Bi2 I1 O4 Yb1 [P4/mmm]; HISS; N(E) within ~0.4 eV of E_F 0.432 states/eV per atom
Cd1 Cl1 F2 Tl1 [P4mm], neutral H in an interstitial position, 30-atom cell, chemical potentials of the pure elements; PET-OMat-S (machine-learned potential) (remark: doubtful: it includes the strain energy of another functional's geometry); formation energy E_f 1.03 eV
Ca2 Ga3 Si1 Zn4 [P-4m2], In substituting for Zn (site 3 of 3), site fraction 1/12; LDA (remark: doubtful: it includes the strain energy of another functional's geometry); substitution energy 0.40 eV
Al2 As1 In1 P2 [P6_3mc], S substituting for As, site fraction 1/8; HSE (remark: doubtful: it includes the strain energy of another functional's geometry); substitution energy 0.29 eV
(100)-oriented In1 Ni2 Sc2 surface [P4/mbm], 10.6-Å-thick slab; r²SCAN; surface energy per unit area 1.54 J m⁻²
Cu1 Pd6 Zn2 [Fmmm]; HSE; calculated E_g 0.00 eV
Ga2 Mg3 Rh1 [Immm]; GGA-PBEsol; elastic Debye temperature θ_D 290.7 K
Fe2 Na2 O1 Se2 [I4/mmm]; GGA-PBEsol; ΔE_f -0.75 eV atom⁻¹
HfPtAl [P31m], neutral Pt-on-Al antisite, 27-atom cell, from the pure elements; SCAN+rVV10 (remark: doubtful: it includes the strain energy of another functional's geometry); formation energy E_f -0.21 eV
Nb1 P1 Rh1 [Pnma], neutral O in an interstitial position, supercell of 24 atoms; GGA-PBEsol; N(E) within ~0.4 eV of E_F 0.554 states/eV per atom
Cd1 Ga1 Pd6 [P-6m2]; HSE; N(E) within ~0.4 eV of E_F 0.582 states/eV per atom; max. Γ phonon freq. (computed cell) 212.2 cm⁻¹
PtRhNiAl3 [I4/mmm]; HSE; elastic Debye temperature θ_D 427.9 K
phi-AgIn2 [I4/mcm], W substituting for In, site fraction 1/16; GGA-PBEsol; N(E) within ~0.4 eV of E_F 0.472 states/eV per atom
Pt1 S6 Sn2 [C2/m], freestanding sheet, 2-layer; HSE06+D3; calculated lowest direct band-gap energy E_dir 2.705 eV
Cd3 Mg3 Se4 Te2 [P3m1], neutral antisite Mg on the Se sublattice (site 2 of 4), supercell of 48 atoms; GGA-PBEsol (remark: doubtful); total spin moment m_s of the cell 0.222 μB; highest spin moment of any atom 0.017 μB
Ag1 Ga1 Hg2 Se4 [I-42m]; PET-OMat-S (machine-learned potential); modulus of rigidity (Hill average) 15.62 GPa; Hill-averaged Young's modulus 42.00 GPa; C11 57.98 GPa; C12 39.35 GPa; C13 38.72 GPa; C33 54.62 GPa
Ga2 Pt1 Rh1 Ti2 [P-6m2]; N12; ΔE_f -0.85 eV atom⁻¹
Nb7Rh [R-3m], neutral Nb vacancy (site 3 of 3), 32-atom cell; HSE; N(E) within ~0.4 eV of E_F 0.731 states/eV per atom
Cu2 Mg1 Zn4 [I4/mmm], In substituting for Mg, site fraction 1/4; HSE (remark: doubtful: it includes the strain energy of another functional's geometry); substitution energy 0.69 eV
(001)-oriented Ca1 Rh1 Sn2 surface [Cmcm], 11.2-Å-thick slab; HSE; N(E) within ~0.2 eV of E_F 0.371 states/eV per atom
monoclinic Ga2S3 [Cc]; B3PW91; calculated largest eigenvalue gap in the neighborhood of the Fermi level 3.220 eV; calculated E_gap (HOMO-LUMO) 3.220 eV; vs lab value: band gap 3.4 eV
Mg1 O6 Zn5 [P2], neutral missing O atom (next to 4 Zn), supercell of 24 atoms; r²SCAN; average outward relaxation of the first-neighbor shell around the defect -0.181 Å; maximum host-atom displacement Δr_max 0.203 Å
Al1 Ba2 Nb1 O6 [Fm-3m], Mo substituting for Nb, site fraction 1/4; r²SCAN; lattice parameter a 7.965 Å; avg. dopant–NN distance (6 neighbors) 1.996 Å; volume change per atom -0.404 %
Hf3 N7 Ti4 [I4mm]; r²SCAN; lattice parameter a 3.100 Å; lattice parameter c 30.67 Å
Ba1 O3 Ti1 [C222_1], Gd substituting for Ba (site 1 of 2), site fraction 1/6; SevenNet-0+D3(BJ) (machine-learned potential); substitution energy -0.25 eV
Cd1 Ga2 O4 [P-42m]; r²SCAN; lattice parameter a 4.336 Å; lattice parameter c 5.230 Å
(110)-oriented Ag8 Y1 surface [I4/mmm], 18.6-Å-thick slab; GGA-PBEsol; calculated E_g 0.00 eV
Al3 Nb2 Zn1 [P6_3/mmc], Li substituting for Zn, site fraction 1/6; MS1 (remark: doubtful: it includes the strain energy of another functional's geometry); substitution energy 0.15 eV
(101)-oriented Hf1 Pd4 Zn5 surface [P4/mmm], 12.1-Å-thick slab; HSE; N(E) within ~0.2 eV of E_F 0.313 states/eV per atom
(010)-oriented Ba3 I2 Si1 surface [Fddd], 3.5-Å-thick slab; HISS; calculated lowest direct band-gap energy E_dir 0.986 eV
Fe2 Si3 [P-3m1]; r²SCAN; N(E) within ~0.4 eV of E_F 0.595 states/eV per atom
Ag1 Cu1 Pt2 Sc4 [R-3m], neutral antisite Ag on the Cu sublattice, 32-atom cell, chemical potentials of the pure elements; r²SCAN+SOC (remark: doubtful: it includes the strain energy of another functional's geometry); formation energy E_f 0.10 eV